Simulation summary

At the HSE06+D3 level, YSeI [Pmmn, no. 59] (-3% biaxial strain in the (001) plane) shows a volume of 35.6 Å³ per atom.
According to RPA@PBEsol, Zr2RhHg [P4/mmm, no. 123] (remark: doubtful: it includes the strain energy of another functional's geometry) has a formation energy of -0.48 eV per atom.